Simulation summary

formula & space group & system & functional & remark & result \\
\hline
BCl$_{3}$/graphene (freestanding) & - & 0.77 intact molecules per nm² & r2SCAN+rVV10 & - & net Bader charge on the adsorbate -0.01 e; work function change on adsorption 0.05 eV \\
thermal ALD, film: NbSi$_{2}$, starting surface: NbSi$_{2}$(10$\bar{1}$2), Si-terminated, pulse sequence: Nb(CH$_{3}$)$_{3}$Cl$_{2}$, SiH$_{4}$, H$_{2}$ & - & doses: 10 Pa for 2 s then 100 Pa for 10 s then 100 Pa for 10 s, with 5 s purges & a mean-field microkinetic model on rev-vdW-DF2 (worse than guessing on published processes) & this model missed its lab check; the model has no sink for the precursor's carbon, so any that stays limits growth; some by-products' volatility is assumed; saturation is unsure, as dense layers rebuild the surface; no growth of NbSi2; that may be false, as this functional puts deposition too far uphill & net Nb growth per cycle (100 °C) 0.086 atoms/nm²; net Si growth per cycle (100 °C) 0.17 atoms/nm² \\
cubic NiAl & Pm$\bar{3}$m, #221 & under equibiaxial tensile strain in the (111) plane, relaxed along the normal & r2SCAN & - & volume change (at 0.8% biaxial strain) 1.2 %; volume change (at 2% biaxial strain) 3.1 %; volume change (at 4% biaxial strain) 6.4 %; volume change (at 6% biaxial strain) 9.9 %; volume change (at 8% biaxial strain) 13.5 % \\
one Fe atom on free-standing monolayer 1H-TaS2 with O in place of one S of the upper face & - & where it lands from above & rev-vdW-DF2 & the same calculation in r2SCAN+rVV10 missed its lab check & height above the sheet's mid-plane 1.98 Å \\